CsRb3Pd2Bi2As2 (space group Amm2) | PBE | electron effective mass 0.23 electron masses
GeSb2Se4 (space group R3m, #160) | optB86b-vdW (remark: doubtful: the gap is so narrow that the bands may be inverted) | electron effective mass 0.16 electron masses
Sr2HfTiO6 (space group I4/m) | PBE (remark: doubtful) | electron effective mass 0.81 electron masses
HfGeO4 (space group Cmmm, #65) | vdW-DF2 | electron effective mass 0.34 electron masses